Simulation summary

We ran DFT (LDA) on a (10-10) slab of manganese monoantimonide (MnSb) (about 10 Å thick) and found that its net magnetic moment is 1.41 μB per atom. When the (110) surface of L10 FePt (space group P4/mmm) (5.7 Å film) is calculated with DFT-PBE, the net magnetic moment is 1.74 μB per atom. We ran DFT-PBEsol on Bi₂Fe₂CuAu (space group P-4m2, #115) and found that its net magnetic moment is 0.87 μB per atom. We ran DFT-PBE on the (101) surface of SrFe2As2 (space group I4/mmm) (11.3 Å film) (remark: doubtful) and found that its net magnetic moment is 0.38 μB per atom. We ran DFT-PBEsol on the (10-10) PtNi surface (space group R-3m, #166) (6.2 Å film) and found that its net magnetic moment is 0.56 μB per atom. When the (11-20) CoMn surface (space group P-6m2, #187) (4.9 Å film) is calculated with DFT (r2SCAN), the net magnetic moment is 2.66 μB per atom. When a (100) film of MnP (about 10 Å thick) is calculated with DFT-PBEsol, the net magnetic moment is 0.75 μB per atom. When V₂CrTiO₈ (space group C2/m, #12) is calculated with DFT (r2SCAN), the net magnetic moment is 0.33 μB per atom. When a (110) slab of PtCo (about 11 Å thick, with Pd for the outermost Pt) is calculated with DFT-PBE, the net magnetic moment is 1.14 μB per atom. When the (100) surface of FeCoTe2 (space group Imm2) (7.9 Å film) is calculated with RPBE (remark: doubtful), the net magnetic moment is 0.42 μB per atom. When the (110) Al₂NiCo surface (space group P4/mmm, #123) (10.2 Å film) is calculated with DFT (LDA), the net magnetic moment is 0.00 μB per atom. We ran DFT-PBE on the (110) MnMgK₂F₆ surface (space group C2/m, #12) (12.4 Å film) and found that its net magnetic moment is 0.50 μB per atom.